Computed values

Cs3PbSb3 (Cm)
functional: r²SCAN+rVV10
heat of formation: -0.51 eV/atom

sodium gadolinium sulfide (NaGdS2) (R-3m)
functional: r2SCAN
heat of formation: -2.10 eV/atom

LaBiOSe2 (P4/nmm)
functional: optB86b-vdW
heat of formation: -1.81 eV/atom

mitrofanovite Pt3Te4
functional: r²SCAN+rVV10
heat of formation: -0.41 eV/atom

BiThTe (P4/nmm)
functional: r²SCAN+rVV10
heat of formation: -1.09 eV/atom

Ag2P3 (C2/m)
functional: r2SCAN
heat of formation: -0.03 eV/atom

Li4Zr3S8 (R-3m)
functional: r2SCAN
heat of formation: -1.71 eV/atom

V3Fe4Ga (R-3m)
functional: r2SCAN
heat of formation: -0.10 eV/atom

ZnGa2GeN4 (I-42m)
functional: r²SCAN+rVV10
heat of formation: -0.55 eV/atom

SnVO4 (I4_1md)
functional: r²SCAN+U+rVV10
heat of formation: -2.19 eV/atom

Hf2N2S (P-3m1)
functional: r2SCAN
heat of formation: -2.00 eV/atom

MgNi7Al16O32 (Cm)
functional: r²SCAN+U
heat of formation: -2.81 eV/atom

HoCuSeS (P3m1)
functional: r²SCAN+rVV10
heat of formation: -1.52 eV/atom

Ni2Sn (P63/mmc)
functional: BEEF-vdW
heat of formation: -0.14 eV/atom

Al7ZrTa16O48 (Fmmm)
functional: r2SCAN
heat of formation: -3.06 eV/atom

AgCuInGaTe4 (I-4)
functional: HSE06
heat of formation: -0.42 eV/atom